C14 HfCr2: calculated and measured properties

Lattice constant a
- calculated, DFT (r2SCAN): 5.019 Å
- expt.: 5.072 Å (MgZn2 type (C14))

Density
- calculated, DFT (r2SCAN): 10.44 g/cm³
- expt.: 10.2 g/cm³ (C14)

Lattice constant c
- calculated, DFT (r2SCAN): 8.057 Å
- expt.: 8.237 Å (C14)